First-principles data

At the r²SCAN level, the H<sub>i</sub>–Zr<sub>Al</sub> pair in α-aluminium oxide (charge 0, atom: Al with 1 H at 1.79 Å and 6 O at 1.89 to 2.05 Å, 1.8 Å from the defect) shows a ground-state q<sub>Bader</sub>(Al) of 2.51 e and a shift in the QTAIM atomic charge of Al from its value in the defect-free crystal of 0.00 e.